formula	space group	case	method	remark	E_surf [J/m2]
wurtzite-derived Mg2SbN3 (010) surface	Cmc21, orthorhombic	-	r2SCAN	-	1.5
ScGe2	Cmcm	(101) surface	LDA	-	1.4
Ag2HgSnTe4 (105) surface	I-42m, tetragonal	-	r²SCAN+rVV10	-	0.4
HgCd3Te4	I-42m	(103) surface	r²SCAN+rVV10	-	0.5
Sc2CrZrGe4Se12	C2	(110) surface	r²SCAN+rVV10	-	0.4
ZnGa2Cl4 (10-1) surface	P21/c, monoclinic	-	r²SCAN+rVV10	perhaps lowered by a distortion	0.2
RhAs11S12Br12	P1	(1-11) surface	r²SCAN+rVV10	-	0.3
CsBiO2 (130) surface	C2/c, monoclinic	-	r2SCAN	-	0.2
MnCH3PO3·H2O	Pmn21	(010) surface	r²SCAN+U+rVV10	-	0.1
Ag7NiAl7SiTe16	P2	(100) surface, no spin	r2SCAN	-	0.3
Ba4Sb2Te (211) surface	I-42d, tetragonal	-	r²SCAN+rVV10	perhaps lowered by a distortion	0.6
LaAuAl3 (103) surface	I4mm, tetragonal	-	r2SCAN	-	1.4
ScTaFe4 (11-20) surface	P-6m2, hexagonal	-	r2SCAN	-	2.5
Ti3O (11-22) surface	P6222, hexagonal	-	r2SCAN	-	2.2
tetragonal cesium tin iodide (110) surface	-	-	r²SCAN+rVV10	perhaps lowered by a distortion	0.2
TiVCo2SnBi	P-4m2	(113) surface, no spin	r2SCAN	-	1.9
Sr12RuGe3H6O4 (301) surface	Im-3, cubic	-	r2SCAN	may be polar	0.9
scheelite-type yttrium orthovanadate (112) surface	-	-	r²SCAN+U	-	1.0
Ba24RhN7F24 (110) surface	Cm, monoclinic	-	r2SCAN	-	0.3
hexagonal tricopper arsenide (10-12) surface	P63cm, hexagonal	-	r2SCAN	-	0.6
Cu2Sb-type manganese aluminum germanide (100) surface	P4/nmm, tetragonal	-	r2SCAN	-	1.3
AgCoSbTe3	P21	(100) surface, no spin	r²SCAN+rVV10	-	0.6
LiNbSeS (0001) surface	P63mc, hexagonal	-	r²SCAN+rVV10	-	0.8
thallium indium diselenide (10-10) surface	P63/mmc, hexagonal	-	r²SCAN+rVV10	-	0.5